Simulation summary

amorphous SiO2 with 4.1 OH per 100 Å² of surface, reaction OH* + benzotriazole → C6H4N3* + H2O, in-plane cell area 1.45 nm², pressure of the gas 10 Pa
functional: transition-state theory on HSE06-D3(BJ)//r2SCAN+rVV10
remark: not checked against measurements; one patch of a glass that a learned potential made; the slab has a lower form
E_a for desorption of the gaseous product (Arrhenius, 250 °C): 0.45 eV
log10[k_des(product) (s⁻¹)] at 250 °C: 10.9

a-Si3N4 with 4.3 NH2/nm² and 4.3 NH/nm², reaction N-H* + MoO2Cl2 → N-MoO2Cl* + HCl at a full inhibitor layer of CF3C2H4SH (bound by CF3C2H4SH + NH2* → C3H4SF3* + NH3; 3.4 per nm²), less one molecule per cell,, in-plane cell area 1.16 nm², pressure of the gas 10 Pa
functional: transition-state theory on HSE06-D3(BJ)//r2SCAN+rVV10
remark: not checked against measurements; its edge-sharing tetrahedra may be unusually reactive; one patch of a glass that a learned potential made; the reference layer relaxed to a lower form; the slab has a lower form; with estimated vibrations
E_a for desorption of the gaseous product (Arrhenius, 400 °C): 0.46 eV
log10[k_des(product) (s⁻¹)] at 400 °C: 12.5

amorphous HfO2 with 6.7 OH per 100 Å² of surface, reaction O-H* + EtI → O-C2H5* + HI (EtI = iodoethane), in-plane cell area 1.19 nm², pressure of the gas 10 Pa
functional: transition-state theory on optB88-vdW//r2SCAN+rVV10
remark: not checked against measurements; one patch of a glass that a learned potential made
E_a for desorption of the gaseous product (Arrhenius, 250 °C): 0.41 eV
log10[k_des(product) (s⁻¹)] at 250 °C: 11.2